Within r²SCAN, ScTiAl6 (space group P4/mmm) is found to have a unscreened plasma energy of free electrons of 5.21 eV, a lowest plasmon of 16.10 eV, a sunlight absorbed by an opaque piece of 41 %, a daylight through a 10 nm film of 17 %, a width of hyperbolic range of 0.00 eV and a mean interband ε2 from 800 to 2500 nm of 25.

Mg2Rh2AgZn5 (space group P4/mbm) was studied in r²SCAN, where its unscreened plasma energy of free electrons equals 3.92 eV, its least unscreened plasma energy over polarisations equals 3.32 eV, its lowest plasmon equals 13.49 eV, its plasmonic quality −ε1/ε2 at 633 nm equals 0.75, its sunlight absorbed by an opaque piece equals 34 % and its daylight through a 10 nm film equals 32 %.

Within r²SCAN, Ca$_{2}$MgSn (space group Fm-3m, No. 225) is found to have a unscreened plasma energy of free electrons of 2.98 eV, a lowest plasmon of 11.29 eV, a sunlight absorbed by an opaque piece of 42 %, a daylight through a 10 nm film of 21 % and a mean interband ε2 from 800 to 2500 nm of 29.

Nb5Ge3 (space group P63/mcm) was studied in r²SCAN, where its unscreened plasma energy of free electrons equals 2.21 eV, its least unscreened plasma energy over polarisations equals 1.94 eV, its lowest plasmon equals 20.19 eV, its sunlight absorbed by an opaque piece equals 43 %, its daylight through a 10 nm film equals 21 % and its width of hyperbolic range equals 0.00 eV.